Computed values

DFT-r2SCAN predicts that a (100) slab of HfZrTa2Si2 (t ≈ 8 Å, outermost Ta atoms replaced with Mo) (remark: doubtful) has a work function φ of 4.24 eV. DFT-PBEsol gives the (1 0 0) surface plane of Mn5Ge (Cmmm) (7.4-Å-thick slab) (remark: doubtful) a work function φ of 4.65 eV. DFT-r2SCAN predicts that a (110) film of SrCa2Al (about 8 Å thick (on the ordered crystal's own axes)) has a work function φ of 2.91 eV. MVS gives the (1 0 0) surface plane of Bi3Sb2Te2 (C2/m) (7.2-Å-thick slab) (remark: doubtful) a work function φ of 3.64 eV. r²SCAN+D3(BJ)+SOC gives the (1 1 0) surface plane of MoRh2Al (P4/mmm) (6.0-Å-thick slab) a work function φ of 4.67 eV. DFT-PBEsol gives the (1 0 0) surface plane of BaAu (Pnma) (8.3-Å-thick slab) a work function φ of 2.05 eV. DFT-r2SCAN gives the (1 0 0) surface plane of Sc5Si2Te2 (Cmce) (14.2-Å-thick slab) a work function φ of 3.73 eV. DFT-HSE06 predicts that a (100) film of Ta4W (about 7 Å thick ({210} on the underlying cubic axes), with Nb for the outermost Ta) has a work function φ of 3.97 eV. mBEEF gives the (1 1 0) surface plane of TiNb2Mo (F-43m) (4.5-Å-thick slab) a work function φ of 4.36 eV. DFT-PBEsol predicts that the (110) surface of Zr2Al3 (P4/m) (4.7 Å film) has a work function φ of 3.69 eV. DFT-r2SCAN gives the (0 1 0) surface plane of TaAu5 (Amm2) (8.4-Å-thick slab) (remark: doubtful: the cells may differ in a second way, such as a distortion that only some of them made, so their differences needn't come from the stated change) a work function φ of 4.99 eV. DFT-PBEsol predicts that the (11-20) surface plane of Zr4InC2S (P-6m2) (5.0-Å-thick slab) has a work function φ of 3.55 eV. DFT-r2SCAN gives a (10-10) slab of Ca3MnGa3Ge2 (slab thickness of about 12 Å, indexed in the ordered cell, Ca atoms nearest the surface replaced with Mg) a work function φ of 3.93 eV. DFT-PBEsol gives the (110) surface of AuCu3 (Pmmm) (8.6 Å film) a work function φ of 5.01 eV. DFT-HSE06 gives a (101) slab of Ca2ScPd3 (thickness ≈ 10 Å, indices referred to the ordered cell) a work function φ of 3.27 eV. DFT-HSE06 predicts that the (101) surface of BaCo2B2 (I4/mmm) (13.7 Å film) has a work function φ of 3.62 eV.